{"formula": "diffusion of the pair of substitutional S and a vacancy on Si sites along the (011) twin boundary in MnP-type NiSi", "xc": "DFT-r2SCAN", "remark": "not checked against measurements", "[100] migration barrier [eV]": 1.45, "[011̄] migration barrier [eV]": 1.51, "migration barrier along the easiest direction, referenced to bulk [eV]": -0.02, "migration barrier in the easiest direction minus the bulk's, plus the segregation energy [eV]": -0.30}
{"formula": "diffusion of the pair of substitutional Ti and a vacancy on Al sites along the Σ5 (310)[001] symmetric tilt grain boundary in CsCl-type IrAl", "xc": "RPBE", "remark": "not checked against measurements", "[001] migration barrier [eV]": 2.02, "[13̄0] migration barrier [eV]": 4.07, "migration barrier along the easiest direction, referenced to bulk [eV]": -1.27, "migration barrier in the easiest direction minus the bulk's, plus the segregation energy [eV]": -1.57}
{"formula": "ZrSiO4", "sg": "I41/amd", "case": "H migration by the interstitial mechanism, path: the lowest for long-range travel, charge -1", "xc": "DFT-r2SCAN", "remark": "not checked against measurements", "Em [eV]": 0.38, "pressure derivative of the migration barrier, dE_m/dP [Å3]": -0.7, "∂Em/∂ε_biax in the (001) plane, tensile strain positive [meV/%]": -11, "strain coefficient of the migration energy under uniaxial tension along [100] [meV/%]": -5}
{"formula": "in-plane migration of the substitutional Mo plus Ni-site vacancy pair along the Σ3 (111)[11̄0] symmetric tilt boundary of NiAl with the CsCl structure", "xc": "RPBE", "remark": "not checked against measurements; a lower path may exist", "[11̄0] migration barrier [eV]": 2.67, "[112̄] migration barrier [eV]": 2.67, "migration barrier along the easiest direction, referenced to bulk [eV]": 0.32, "migration barrier in the easiest direction minus the bulk's, plus the segregation energy [eV]": -0.18}